Simulation summary

Formula	Space group	Theory	Result
UBiSb	P4/nmm	r²SCAN+rVV10	electrons per atom (filled shells, Sb 5s) 1.5; band centre from the Fermi level (filled shells, Sb 5s) -8.87 eV; electrons per atom (filled shells, Sb 5p) 3.4; band centre from the Fermi level (filled shells, Sb 5p) -2.09 eV
AgAuMnO4	#74	r²SCAN+U	electrons per atom (filled shells, O 2p) 4.9; band centre from the valence band top (filled shells, O 2p) -3.97 eV
C6O10N10F2	P21/c	r²SCAN+rVV10	electrons per atom (filled shells, C 2p) 2.3; band centre from the valence band top (filled shells, C 2p) -6.39 eV; electrons per atom (filled shells, O 2p) 4.2; band centre from the valence band top (filled shells, O 2p) -3.56 eV; electrons per atom (filled shells, N 2p) 2.7; band centre from the valence band top (filled shells, N 2p) -5.05 eV
HoN3O9	#14	r²SCAN+rVV10	electrons per atom (filled shells, Ho 5d) 1.2; band centre from the valence band top (filled shells, Ho 5d) -4.28 eV; electrons per atom (filled shells, N 2p) 1.8; band centre from the valence band top (filled shells, N 2p) -7.57 eV; electrons per atom (filled shells, O 2p) 4.4; band centre from the valence band top (filled shells, O 2p) -3.02 eV
Ga4Ni3Y	#123	DFT-r2SCAN	electrons per atom (filled shells, Y 4d) 2.1; band centre from the Fermi level (filled shells, Y 4d) -2.52 eV; electrons per atom (filled shells, Ni 3d) 8.9; band centre from the Fermi level (filled shells, Ni 3d) -2.03 eV; electrons per atom (filled shells, Ga 4s) 1.1; band centre from the Fermi level (filled shells, Ga 4s) -6.77 eV
B2Nb2Ru	#71	DFT-r2SCAN	electrons per atom (filled shells, Nb 4d) 4.1; band centre from the Fermi level (filled shells, Nb 4d) -2.84 eV; electrons per atom (filled shells, Ru 4d) 7.1; band centre from the Fermi level (filled shells, Ru 4d) -3.38 eV; electrons per atom (filled shells, B 2p) 2.5; band centre from the Fermi level (filled shells, B 2p) -4.09 eV
AlPO4	I-4	DFT-r2SCAN	electrons per atom (filled shells, Al 3p) 0.7; band centre from the valence band top (filled shells, Al 3p) -4.18 eV; electrons per atom (filled shells, P 3p) 1.1; band centre from the valence band top (filled shells, P 3p) -5.00 eV; electrons per atom (filled shells, O 2p) 5.1; band centre from the valence band top (filled shells, O 2p) -2.50 eV
B4Mo3Ti3	#38	DFT-r2SCAN	electrons per atom (filled shells, Ti 3d) 2.8; band centre from the Fermi level (filled shells, Ti 3d) -1.93 eV; electrons per atom (filled shells, Mo 4d) 5.2; band centre from the Fermi level (filled shells, Mo 4d) -2.85 eV; electrons per atom (filled shells, B 2p) 2.5; band centre from the Fermi level (filled shells, B 2p) -3.71 eV